r2SCAN gives the (100) surface of LaIrGeN (P4/nmm) (6.0 Å film) a surface energy of 1.52 J/m2.

r²SCAN+SOC gives TiMoPd (P4/nmm) a density of states within about 0.4 eV of the Fermi level of 0.642 states/eV per atom.